Task: estimate the PBEsol result for SrSn5(010) [Immm, #71] (13.9-Å-thick slab) (remark: doubtful).
Answer: density of states within about 0.2 eV of the Fermi energy 0.582 states/eV per atom

Q: What does LDA give for La2Sc(10-10) [R32, #155] (7.1-Å-thick slab)?
A: The density of states within about 0.2 eV of the Fermi energy is 1.718 states/eV per atom.

Task: estimate the HSE03 result for the (110) surface of AgInBi [F-43m] (7.2 Å film) (remark: doubtful).
Answer: density of states within about 0.2 eV of the Fermi energy 0.468 states/eV per atom

Q: What does rMS-RPBEl give for Ni2CuAl4(11-20) [R-3m, #166] (6.1-Å-thick slab)?
A: The density of states within about 0.2 eV of the Fermi energy is 0.426 states/eV per atom.